Computed values

Compound & Symmetry & Method & Resistivity times mean free path along worst axis [×10⁻¹⁶ Ω m²] \\
\hline
Nb4Ta2Ti5 & #12 & r2SCAN & 19.3 \\
PtBaSb & #187 & r²SCAN+rVV10 & 61.0 \\